Simulation summary

SrLa2Cu6 [P6/mmm], (10-10) surface, 12.8 Å film / DFT (PBEsol) / work function 3.35 eV
CoCu7 [P4/mmm, no. 123], zinc incorporated on the cobalt sublattice (ZnCo), on 1 of 4 sublattice sites / DFT (PBEsol) / lattice constant a 3.568 Å / lattice constant c 7.087 Å / mean distance from the doped site to its 12 nearest neighbours 2.533 Å / change in volume per atom 0.611 %
BaGa3In4 [P4/mmm, no. 123], strontium incorporated on the barium sublattice (SrBa), on 1 of 4 sublattice sites / DFT (PBEsol) / substitution energy 0.48 eV
La4OSn2 [I4/mmm, no. 139], (100) facet, slab thickness = 4.8 Å / HSE12s (remark: doubtful: it includes the strain energy of another functional's geometry) / surface energy 0.79 J/m2
Nb7Rh6 [R-3m, no. 166] / r2SCAN+SOC / density of states within about 0.4 eV of the Fermi level 0.855 states/eV per atom
FeIrSi2Y [I-4m2, no. 119], aluminum incorporated on the iron sublattice (AlFe), on 1 of 5 sublattice sites / r2SCAN+rVV10 / substitution energy -0.03 eV
C4Si7Sn [Cm, no. 8] / WC / computed band gap 0.00 eV
Pb4S2Sn3Te5 [P1, no. 1], aluminum incorporated on the tin sublattice (AlSn) (next to 3 S and 3 Te), on 1 of 6 sublattice sites / HSE06 hybrid DFT / computed widest gap near the Fermi level 0.470 eV / computed gap between filled and empty levels 0.000 eV
Ir4Mg3Zr [P4/mmm, no. 123], neutral antisite magnesium on the iridium sublattice (MgIr), simulation box of 32 atoms / r2SCAN meta-GGA / density of states within about 0.4 eV of the Fermi level 0.299 states/eV per atom
CsRbLiSb [P21/m] / DFT (PBEsol) / volume 39.8 Å³/atom
Ga2InP3 [R3, no. 146], neutral antisite indium on the gallium sublattice (InGa) (site 1 of 2), simulation box of 24 atoms / HSE06 hybrid DFT / mean outward shift of the defect site's first shell of neighbours 0.133 Å / largest shift of a host atom 0.143 Å
Hf2SSe5Ta, free-standing 2D crystal / r2SCAN meta-GGA (remark: doubtful) / work function 4.98 eV